Simulation summary

TiAl₃C₃ (P6₃/mmc, no. 194), (0001) in-plane biaxial strain of +1% by PBE (remark: doubtful: the average over energy may be far from the value at the Fermi level itself, and can even change the other way) => density of states within about 0.4 eV of the Fermi level 0.229 states/eV per atom
NbMo3S7Se (P3m1), +1% biaxial strain in the (0001) plane, other dimensions held by PBE+D3(BJ) (remark: doubtful) => density of states within about 0.4 eV of the Fermi level 0.191 states/eV per atom
La2Pd2ZnSn (Pc), +2.4% biaxial strain in the (100) plane by r2SCAN => density of states within about 0.4 eV of the Fermi level 0.616 states/eV per atom, energy relative to the unstrained cell 5.045 meV/atom, mean in-plane stress, positive in tension 0.492 GPa
ordered W₀.₅Mo₀.₅N (Cc, no. 9), (001) in-plane biaxial strain of -1% by PBE => density of states within about 0.4 eV of the Fermi level 0.399 states/eV per atom, energy relative to the unstrained cell 3.969 meV/atom, mean in-plane stress, positive in tension -6.324 GPa
Ru₅Mo (P-3m1, no. 164) by WC => density of states within about 0.4 eV of the Fermi level 0.902 states/eV per atom
ScBN₂ (Amm2, no. 38), at the lattice parameters of AlBN₂ by rev-vdW-DF2 => density of states within about 0.4 eV of the Fermi level 0.171 states/eV per atom
ZrW₃S₈ (Pmm2, no. 25) by GFN1-xTB (tight binding) (remark: doubtful: it relaxed to a cell whose proportions differ from the given one's by over 8%) => density of states within about 0.4 eV of the Fermi level 0.279 states/eV per atom, shear modulus (Hill average) 27.44 GPa, Young's modulus (Hill average) 71.25 GPa, Poisson's ratio (Hill average) 0.298
ordered W₀.₃₇₅Mo₀.₆₂₅N (P-6m2, no. 187), at 4 gigapascals by r2SCAN+rVV10 => density of states within about 0.4 eV of the Fermi level 0.358 states/eV per atom